Computed values

When ZnGaON (space group Pmc21) is calculated with r²SCAN, the shear modulus is 66 GPa and the Young's modulus is 175 GPa. We ran r²SCAN on Zr3W2N3 (space group P4/nmm) and found that its shear modulus is 161 GPa and its Young's modulus is 404 GPa. When double perovskite Ba2ZnMoO6 is calculated with r²SCAN, the shear modulus is 63 GPa and the Young's modulus is 164 GPa. We ran r²SCAN on SrMg(CO3)2 (space group R-3) and found that its shear modulus is 38 GPa and its Young's modulus is 100 GPa. When Mg19 N10 P2 Te1 (space group #194) is calculated with r²SCAN, the shear modulus is 56 GPa and the Young's modulus is 140 GPa. We ran r²SCAN on Fe1 Ru4 Sc3 (space group #123) and found that its shear modulus is 71 GPa and its Young's modulus is 186 GPa. When PrCuO3 (space group R-3c) is calculated with r2SCAN+U, the shear modulus is 87 GPa and the Young's modulus is 224 GPa. When Ba2 Fe2 Mn1 O11 Sc1 Sm2 (space group #4) is calculated with r²SCAN, the shear modulus is 63 GPa and the Young's modulus is 164 GPa. We ran r²SCAN on Fe1 Ge1 Na1 O4 (space group #62) and found that its shear modulus is 82 GPa and its Young's modulus is 206 GPa. When Fe1 Mo2 Ni3 Si3 (space group #62) is calculated with r²SCAN, the shear modulus is 93 GPa and the Young's modulus is 244 GPa. We ran r²SCAN on Al1 Ge1 Mn4 Ni1 Rh1 (space group #25) and found that its shear modulus is 50 GPa and its Young's modulus is 131 GPa. When C1 Mg19 N9 S2 Sb1 (space group #194) is calculated with r²SCAN, the shear modulus is 61 GPa and the Young's modulus is 152 GPa.